| formula | symmetry | system | experiment | method | result |
|---|---|---|---|---|---|
| tetragonal ordered Ga$_{0.5}$In$_{0.5}$As | P$\bar{4}$m2 | - | - | PBEsol | Hill-averaged shear modulus G$_H$ 31.62 GPa; Young's modulus (Voigt–Reuss–Hill average) 80.84 GPa; elastic modulus C$_{11}$ 107.5 GPa; elastic modulus C$_{12}$ 27.66 GPa; elastic modulus C$_{13}$ 46.42 GPa; elastic modulus C$_{33}$ 91.32 GPa |
| CaCu5-type LaCu$_5$ | - | - | - | PET-OMAD-S (machine-learned potential) | Hill-averaged shear modulus G$_H$ 31.25 GPa; Young's modulus (Voigt–Reuss–Hill average) 84.82 GPa; elastic modulus C$_{11}$ 138.0 GPa; elastic modulus C$_{12}$ 76.59 GPa; elastic modulus C$_{13}$ 76.11 GPa; elastic modulus C$_{33}$ 157.7 GPa |
| otavite (cadmium carbonate) | R$\bar{3}$c | - | - | PET-OMAD-S (machine-learned potential) | Hill-averaged shear modulus G$_H$ 35.62 GPa; Young's modulus (Voigt–Reuss–Hill average) 95.55 GPa; elastic modulus C$_{11}$ 186.0 GPa; elastic modulus C$_{12}$ 97.02 GPa; elastic modulus C$_{13}$ 75.88 GPa; elastic modulus C$_{33}$ 98.83 GPa |
| tetragonal ordered Cs$_{0.5}$K$_{0.5}$I | P4/mmm | - | - | PBEsol | Hill-averaged shear modulus G$_H$ 4.92 GPa; Young's modulus (Voigt–Reuss–Hill average) 12.82 GPa; highest Γ-point phonon frequency of the simulation cell 83.21 cm^-1; energy relative to the composition-weighted average of KI and CsI in their Fm$\bar{3}$m forms 26.59 meV per atom; ν$_{VRH}$ 0.301; aggregate compressional wave velocity V$_P$ 2.226 km/s |
| B1 potassium bromide | - | - | shear modulus = 7.8 GPa (polycrystal, 298 K), Young's modulus = 26.9 GPa (cubic, single crystal), C12 = 5.8 GPa (adiabatic), C44 = 5.2 GPa (single crystal, extrapolated to 0 K), Poisson's ratio = 0.3 (rocksalt) | PBEsol | Hill-averaged shear modulus G$_H$ 8.32 GPa; Young's modulus (Voigt–Reuss–Hill average) 21.28 GPa; elastic modulus C$_{12}$ 4.79 GPa; elastic modulus C$_{44}$ 4.95 GPa; ν$_{VRH}$ 0.279 |
| tetragonal Nb-Cu-Rh-Al compound NbCuRhAl | P4mm | - | - | PET-OMat-S (machine-learned potential) | Hill-averaged shear modulus G$_H$ 79.82 GPa; Young's modulus (Voigt–Reuss–Hill average) 206.5 GPa; elastic modulus C$_{11}$ 272.8 GPa; elastic modulus C$_{12}$ 95.29 GPa; elastic modulus C$_{13}$ 138.9 GPa; elastic modulus C$_{33}$ 210.0 GPa |
| TaNbC2 | P-3m1 | - | - | SevenNet-0 (machine-learned potential) | Hill-averaged shear modulus G$_H$ 126.5 GPa; Young's modulus (Voigt–Reuss–Hill average) 324.6 GPa; elastic modulus C$_{11}$ 374.1 GPa; elastic modulus C$_{12}$ 124.4 GPa; elastic modulus C$_{13}$ 183.9 GPa; elastic modulus C$_{33}$ 602.8 GPa |
| cubic scandium arsenide | Fm$\bar{3}$m | at the lattice parameters of ScS | - | PET-OMAD-S (machine-learned potential) | Hill-averaged shear modulus G$_H$ 66.51 GPa; Young's modulus (Voigt–Reuss–Hill average) 174.9 GPa; elastic modulus C$_{11}$ 385.6 GPa; elastic modulus C$_{12}$ 43.90 GPa; elastic modulus C$_{44}$ 30.99 GPa; ν$_{VRH}$ 0.315 |